Simulation summary

crystal & space group & case & theory & remark & result \\
\hline
BC/Al3Sc(111) with mixed Al/Sc termination & - & - & r2SCAN+rVV10//rev-vdW-DF2 & the same calculation in rev-vdW-DF2 missed its lab check & formation energy E_f with respect to gaseous BH3, CH4 and H2 0.73 eV \\
Si dangling bond (backed by two O and one Ge) near the interface of SiO2 on Ge(001) & - & 1.1 Å into the amorphous SiO2 from interface 2, total charge 0, reaction: Si• + HF → Si-F + H & DFT-r2SCAN & one path at one site in one model; the released atom ends up bonded, not free; not checked against measurements & ΔE_IS vs. DB⁰ + HF(g) -0.36 eV; transition-state energy relative to the isolated neutral dangling bond and gas-phase HF -0.24 eV; reaction energy from isolated reactants to isolated products -0.56 eV \\
clean Pd(111) surface & - & etch step HF(g) → F (on 3 Pd) + H (on 3 Pd) (HF breaking its H-F bond), 1.05 nm² surface cell & RPBE//r2SCAN+rVV10 & not checked against measurements; its electronic state is in doubt & intrinsic barrier from the adsorbed state 1.03 eV; saddle-point energy relative to the separated reactants 1.06 eV; E_a,rev 0.52 eV; overall barrier (largest rise from any state to a later one) 1.06 eV \\
isolated neutral As–Te atom pair & - & lowest-energy spin-unrestricted solution found & scalar-relativistic ωB97M-V & unlike r2SCAN's & difference between the numbers of majority- and minority-spin electrons at 0.7 Å 1 \\
Mo & Im-3m & Zn migration by the vacancy mechanism, path: the lowest for long-range travel, on Mo's site, paired with a vacancy of Mo & DFT-PBEsol & this method missed its lab check & migration volume ΔV_m = ∂E_m/∂P 0.2 Å³; strain derivative of the migration barrier for biaxial strain in the (110) plane (tensile positive), minimum over orientations -45 meV/%; rate of change of the diffusion barrier with equibiaxial tensile strain in the (110) plane, highest value over orientations 43 meV/%; minimum strain derivative of the migration barrier over orientations, uniaxial stress along [100] (tensile strain positive) -4 meV/%; highest change in migration barrier per unit tensile strain over all orientations, uniaxial stress along [100] 2 meV/% \\
3C-SiC & - & point defect Fe(i), net charge +2 e & DFT-HSE06 & - & nearest-neighbor Fe–Si distance (4 Si atoms) 2.08 angstrom; spring constant along the Fe–Si axis for each of the 4 nearest Si atoms 14.3 eV/Å²; nearest-neighbor Fe–C distance (6 C atoms) 2.14 angstrom; spring constant along the Fe–C axis for each of the 6 nearest C atoms 5.3 eV/Å² \\
an adatom of Zr on free-standing monolayer 2H-WS2 & - & - & dielectric-dependent range-separated hybrid r2SCAN & a charge is only barely stable & charge state with the lowest formation energy at midgap E_F 1 e; q_max (stable charge states) 2 e; lowest thermodynamically stable charge state -1 e \\
ZnS & F-43m, #216 & anti-phase boundary on the (110) plane, after a lateral shift from the ideal structure, 2% in-plane biaxial compressive strain, fault spacing 31 Å & DFT-r2SCAN & not checked against measurements & theoretical band gap reduction 1.734 eV; valence band edge shift with respect to the perfect crystal 1.013 eV; conduction band offset relative to the perfect crystal (positive upward) -0.720 eV \\
the aqueous conversion of [Co(CH2N5)2(H2O)4] (octahedral, quartet, ligand bound by 2 ring N) to [Co(CH2N5)2(H2O)3] (trigonal bipyramidal, quartet, ligand bound by 2 ring N) & - & balanced by liquid water; ligand, in any protonation state: 5-aminotetrazolate & r2SCAN-D4/SMD//B3LYP-D4 with no outer waters & not checked against measurements & ΔG° at 25 °C 12.9 kJ mol⁻¹ \\
gas-phase dissociative electron attachment e⁻ + BEt3 → BEt2 + C2H5⁻ & - & - & ωB97M-V//ωB97X-D3(BJ) & not checked against measurements & reaction threshold energy from thermochemistry at 0 K 4.56 eV \\
SiMe3Cl adsorbed on bare α-MoO3(010) & - & coverage 0.77 per nm², intact & r2SCAN+rVV10 & not checked against measurements; at best metastable, as a reacted form is lower in r2SCAN+rVV10 & E_ad (negative values indicate attraction to the surface) -0.35 eV \\
a-InGaZnO4 at a low density of 4.75 g/cm³ & - & O atom (bonded to 2 In and 1 Zn; to 3 In and 1 Zn without the defect; 2.92 Å from the defect) at interstitial H (charge -1; as a hydroxyl; nearest metals In at 2.6 Å, Zn at 2.7 Å, In at 2.7 Å, Ga at 3.0 Å and Ga at 3.1 Å) & LAK on r2SCAN geometries & such values missed their lab check; a learned potential made the glass; metals trap two of the electrons, and in HSE06 such forms are almost never as stable as charge +1; the sign means little, as η is near 1 & ¹⁷O QCC (C_Q) 4.35 MHz \\
YNi2Si2 & I4/mmm & r2SCAN structure & LAK + Boltzmann transport with a constant relaxation time & the same calculation in r2SCAN missed its lab check on Hall coefficients for a constant mean free path; the mean Hall coefficient's sign depends on the scattering that is assumed & ordinary R_H at 295 K (H ∥ a, low-field limit, negative if electron-like) 1.40 ×10⁻¹⁰ m³/C; low-field ordinary R_H (295 K, H ∥ c) -1.58 ×10⁻¹⁰ m³/C; direction-averaged ordinary low-field Hall coefficient R_H at 295 K (negative for electrons) 0.404 ×10⁻¹⁰ m³/C \\
monoclinic ZrO2 & P21/c & La on Zr's site, charge 0, spin 1/2, about C1 symmetry, nucleus: O with 1 O at 2.10 Å and 4 Zr at 2.21 to 2.47 Å, 2.1 Å from the atom with the most spin & r2SCAN on HSE06 geometries & a lower, rearranged state exists; in a test radical the isotropic part was over 25% off the all-electron value & ¹⁷O hyperfine coupling (A_xx + A_yy + A_zz)/3 -91.8 MHz; anisotropic part b of the ¹⁷O hyperfine interaction (A∥ = a_iso + 2b) -69.8 MHz \\
NiAl & Pm-3m, #221 & point defect Ru(Ni) & PBEsol + defect scattering theory & not checked against measurements & specific residual resistivity (dilute limit) 5.81 μΩ cm per at.% \\
the gas-phase dissociative electron attachment e⁻ + RuF2Cl2 → RuFCl2⁻ + F & - & - & CCSD(T)//ωB97X-D3(BJ) & not checked against measurements; a large triples correction; a ground state's spin is unsure & reaction threshold energy from thermochemistry at 0 K -0.49 eV \\
gaseous Al2(OtBu)6 in the saturated vapor over solid Al2(OtBu)6 & - & molecular crystal, space group P-1, 1 formula unit per primitive cell, hypothetical packing copied from the In analogue, an ordered model of a disordered crystal & rev-vdW-DF2 & this method missed its lab check on differences between like compounds; melting and decomposition are ignored; this method overstates metal-organics' vapor pressures, on average over tenfold; this functional's sublimation energies depend on the pseudopotentials & mole fraction x at the 1 Torr vapor-pressure temperature 1 \\
surface step BH2OC(CF3)(CHC(CF3)(O))* → BHOC(CF3)(CHC(CF3)(O))* + H* on the Ir(211) surface & - & - & harmonic transition-state theory on r2SCAN+rVV10//rev-vdW-DF2 & the same calculation in rev-vdW-DF2 missed its lab check on barriers; the barrier may be far too high, as the path may not begin at the reactant's lowest pose & common logarithm of the rate constant of the back reaction in s⁻¹ per site, at 300 °C and unit coverages 2.7; log10 of the fraction of gas-phase collisions with the surface that lead to reaction at 300 °C 0.0 \\
reaction Ru(acac)3(g) + 57/4 O2(g) → Ru(s) + 9 CO2(g) + 6 CO(g) + 21/2 H2O(g) & - & acac: acetylacetonate & optB88-vdW//rev-vdW-DF2 & this method missed its lab check, putting depositions too far uphill & E_elec(products) − E_elec(reactants) -51.75 eV; reaction free energy at 200 °C with each gas at 1 bar -59.18 eV; reaction free energy at 300 °C with each gas at 1 bar -60.67 eV; reaction free energy at 400 °C with each gas at 1 bar -62.16 eV \\
SrCd2Ga2 & I4/mmm & r2SCAN structure & HSE06 + Boltzmann transport with a constant mean free path & the same calculation in r2SCAN missed its lab check & Hall carrier density at 295 K from the absolute value of the average Hall coefficient 3.35 ×10²² cm⁻³; 295 K Hall mobility per nm of MFP 1.26 cm² V⁻¹ s⁻¹ \\
interstitial hydrogen near the interface between amorphous Al2O3 and the underlying amorphous SiO2 & - & depth of 2.1 Å in amorphous Al2O3 from interface 1, 1 O neighbor(s) in charge state +1, 2 Al neighbor(s) in charge state -1, E_F = E_VBM of a-Al2O3, referenced to molecular H2 & HISS & one site in one model; not checked against measurements & formation energy, charge state 0 2.58 eV \\
HfO2:In (Pca2₁, 6.25% cation-site substitution, 1.56% of O sites vacant for charge balance) & - & σ = 0, single SQS configuration, Hf30In2O63 & DFT-r2SCAN & not checked against measurements & mean high-frequency relative permittivity 4.67 \\
gaseous Mo(NtBu)2(OH)2 & - & name: bis(tert-butylimido)dihydroxomolybdenum & binary-encounter-Bethe (BEB) theory on Hartree-Fock orbitals with an ωB97M-V threshold & not checked against measurements; Hartree-Fock's electronic state may differ from DFT's & maximum total electron ionization cross section σ_max 31.6 Å²; position of the maximum in the electron ionisation cross-section 80 eV \\
amorphous SiO2 with 4.1 OH per nm² & - & N atom (in C12H34N4Zr; bonded to H, 2 C and Zr; donating an H bond to O) of reacted Zr(NEtMe)4 (turned into C12H34N4Zr (with H2 from the slab, on O)), coverage 0.69 per nm² & r2SCAN ΔSCF on r2SCAN+rVV10 geometries & its lab check passed, but had no case like this; one small patch, and a learned potential made the glass; the surface is metastable, as it has a lower form; other products may be lower & N 1s XPS peak position on a binding-energy scale zeroed at the adsorbate-free surface's vacuum level and calibrated with one measured line 405.12 eV \\